Calculated properties

Mn2IrCo2CuAl2 (Fmm2) was studied in vdW-DF2 (remark: doubtful: it includes the strain energy of another functional's geometry), where its total energy with respect to the P-4m2 configuration with 100% unlike-atom pairs equals -12.95 meV per atom.